In15Bi (space group P-6m2) / r²SCAN / ΔE_hull: 55 meV atom⁻¹
Si11Sb9S80 glass / r2SCAN+D3 (remark: a learned potential made the glass; the network and its density may be an artifact of the potential) / calculated energy gap excluding band tails: 2.506 eV